First-principles data

[LAK] Hf₄CoP (P4/mcc), -1.5% uniaxial deformation along [001]: D(E) averaged from about 0.4 eV below to about 0.4 eV above EF = 0.839 states/eV per atom
[HSE06+D3] C₁₀H₆S₂ (P-1): a = 5.798 Å, lattice constant b = 7.713 Å, lattice constant c = 9.699 Å, crystallographic density Dx = 1.508 g cm⁻³, mean nearest-neighbour (NN) spacing = 1.220 Å
[HSE] InYSe₂ (C2/c): calculated energy band gap = 0.00 eV
[r2SCAN+rVV10] GeAs₄STe₆ (P-3m1): calculated energy band gap = 0.40 eV